compound, system, method, remark, ionisation energy [eV]
In2TeSe, sheet, r2SCAN, doubtful, 5.67
Sb2SSeI2, "2D sheet, +1.5% biaxial strain in its plane", r2SCAN+D3(BJ), -, 6.32
ordered In0.5Ga0.5Se, "2D sheet, -0.75% biaxial strain in its plane", HSE06+D3(BJ), doubtful, 6.35
ordered GaSe0.5S0.5, 2D sheet, HSE06@PBE, doubtful, 6.44